{"compound": "YLuTa2O8", "space_group": "No. 5", "method": "r2SCAN+D3(BJ)", "E_form [eV/atom]": -3.57}
{"compound": "La2Al3Ge", "space_group": "No. 25", "method": "DFT-PBEsol", "E_form [eV/atom]": -0.59}
{"compound": "Ca2Zn2SiGa", "space_group": "P-6m2", "method": "WC", "remark": "doubtful: it includes the strain energy of another functional's geometry", "E_form [eV/atom]": -0.42}
{"compound": "Ti3C2Ta", "space_group": "No. 194", "method": "DFT-r2SCAN", "E_form [eV/atom]": -0.71}
{"compound": "HfTi2S6", "space_group": "No. 12", "method": "MACE-MPA-0+D3(BJ) (machine-learned potential)", "E_form [eV/atom]": -1.49}
{"compound": "AgCuBi", "space_group": "No. 107", "method": "DFT-r2SCAN", "E_form [eV/atom]": 0.27}
{"compound": "hexagonal ZrP", "space_group": "No. 194", "method": "SCAN", "E_form [eV/atom]": -1.56}
{"compound": "InGa2BAs4", "space_group": "No. 8", "method": "DFT (LDA)", "remark": "doubtful: it includes the strain energy of another functional's geometry", "E_form [eV/atom]": -0.06}
{"compound": "Cu2SnCl6", "space_group": "R-3", "method": "DFT-r2SCAN", "remark": "doubtful: it includes the strain energy of another functional's geometry", "E_form [eV/atom]": -0.89}
{"compound": "V4N2AsSb", "space_group": "No. 187", "method": "DFT-r2SCAN", "E_form [eV/atom]": -0.72}
{"compound": "PtIrCu2", "space_group": "No. 225", "method": "DFT-PBEsol", "E_form [eV/atom]": 0.16}
{"compound": "ordered Sr2Mg0.5Cd0.5PAs", "space_group": "No. 6", "method": "DFT-PBEsol", "E_form [eV/atom]": -0.94}
{"compound": "Na2Li2BaP2", "space_group": "R-3m", "method": "DFT (LDA)", "E_form [eV/atom]": -0.72}
{"compound": "MoNi2", "space_group": "Fd-3m", "method": "DFT (LDA)", "E_form [eV/atom]": -0.04}
{"compound": "Mg2Zn3S2Te3", "space_group": "R3m", "method": "r2SCAN+SOC", "remark": "doubtful: it includes the strain energy of another functional's geometry", "E_form [eV/atom]": -0.89}
{"compound": "GaY4N5", "space_group": "No. 44", "method": "DFT-PBEsol", "E_form [eV/atom]": -1.26}
{"compound": "In3NbTe2", "space_group": "No. 139", "method": "DFT-r2SCAN", "E_form [eV/atom]": 0.22}
{"compound": "ordered Ba0.5Sr0.5InN", "space_group": "No. 74", "method": "DFT-PBEsol", "E_form [eV/atom]": -0.46}
{"compound": "HgCd3STe3", "space_group": "Amm2", "method": "DFT-r2SCAN", "E_form [eV/atom]": -0.48}
{"compound": "SrZn2P", "space_group": "No. 119", "method": "DFT (LDA)", "remark": "doubtful: it includes the strain energy of another functional's geometry", "E_form [eV/atom]": -0.44}
{"compound": "Y2ScAlS6", "space_group": "No. 146", "method": "r2SCAN+D3(BJ)", "E_form [eV/atom]": -2.10}
{"compound": "Rb3TaSe2Po2", "space_group": "Fmm2", "method": "DFT-r2SCAN", "E_form [eV/atom]": -1.04}
{"compound": "RbI", "space_group": "No. 216", "method": "RPA@r2SCAN", "E_form [eV/atom]": -1.72, "experiment": "RbI (Fm-3m): formation enthalpy = -1.7 eV/atom (298 K)"}
{"compound": "InSnBr3", "space_group": "No. 12", "method": "DFT (LDA)", "remark": "doubtful: it includes the strain energy of another functional's geometry", "E_form [eV/atom]": -0.89}
{"compound": "ordered CaTiSn0.5Si0.5O5", "space_group": "No. 5", "method": "r2SCAN+D3(BJ)-ATM", "E_form [eV/atom]": -3.02}
{"compound": "CsHgInF6", "space_group": "No. 149", "method": "DFT-PBEsol", "E_form [eV/atom]": -2.24}
{"compound": "BaPdAlGa", "space_group": "No. 160", "method": "r2SCAN+SOC", "E_form [eV/atom]": -0.59}
{"compound": "AgCuSn", "space_group": "I4mm", "method": "DFT-PBEsol", "E_form [eV/atom]": 0.07}
{"compound": "ordered TiIn0.5Ga0.5", "space_group": "No. 123", "method": "DFT-PBEsol", "E_form [eV/atom]": -0.38}
{"compound": "CsKPbF6", "space_group": "No. 156", "method": "DFT-r2SCAN", "E_form [eV/atom]": -2.62}
{"compound": "CaNiF6", "space_group": "No. 148", "method": "RPA@r2SCAN", "remark": "doubtful: it includes the strain energy of another functional's geometry", "E_form [eV/atom]": -2.47}
{"compound": "ordered HfTa0.5Nb0.5N2", "space_group": "No. 156", "method": "r2SCAN+rVV10", "E_form [eV/atom]": -1.66}